Calculated properties

C2H10CeCl3O3 [P-1]; r2SCAN+rVV10; energy above the convex hull: 81 meV per atom; crystal binding energy relative to isolated atoms: 4.01 eV/atom; density: 2.47 g/cc